Simulation summary

1. the gas-phase ion-pair formation e⁻ + BH2(NMe3) → BH(NMe3)⁺ + H⁻ + e⁻: B2GP-PLYP-D3(BJ)//ωB97X-D3(BJ) (remark: not checked against measurements) minimum energy thermochemically required for the reaction at 0 K 9.12 eV
2. ion-pair process e⁻ + GaH3(C2H4) → [GaH3]⁻ + [C2H4]⁺ + e⁻ (gas phase): CCSD(T)//ωB97X-D3(BJ) (remark: not checked against measurements) minimum energy thermochemically required for the reaction at 0 K 10.50 eV
3. gas-phase dissociative ionization e⁻ + MoO2(OMe)2 → MoO(OMe)2⁺ + O + 2 e⁻: ωB97M-V//ωB97X-D3(BJ) (remark: not checked against measurements) minimum energy thermochemically required for the reaction at 0 K 13.62 eV
4. electron-attachment-induced cleavage of vapor-phase AlOCl2 into neutral AlCl2 and the atomic oxygen anion: r²SCAN-D4//ωB97X-D3(BJ) (remark: not checked against measurements) minimum energy thermochemically required for the reaction at 0 K 3.10 eV
5. electron-induced heterolytic cleavage ZrClBr → ZrCl⁺ + Br⁻ in the gas phase: B2GP-PLYP-D3(BJ)//ωB97X-D3(BJ) (remark: not checked against measurements) minimum energy thermochemically required for the reaction at 0 K 8.05 eV
6. LaCl(g) + e⁻ → La(g) + Cl⁻(g): B2GP-PLYP-D3(BJ)//ωB97X-D3(BJ) (remark: not checked against measurements; includes a large, rough spin-orbit shift; a ground state's spin is unsure; spin-contaminated; an atom's spin-orbit lowering may be too small) minimum energy thermochemically required for the reaction at 0 K 1.66 eV
7. ion-pair process e⁻ + RuI(CO)3 → [RuI(CO)2]⁻ + [CO]⁺ + e⁻ (gas phase): CCSD(T)//ωB97X-D3(BJ) (remark: not checked against measurements) minimum energy thermochemically required for the reaction at 0 K 12.30 eV
8. gas-phase dissociative electron attachment e⁻ + Te(tBu) → Te⁻ + tBu: PBE0-D3(BJ)//ωB97X-D3(BJ) (remark: not checked against measurements) minimum energy thermochemically required for the reaction at 0 K 0.03 eV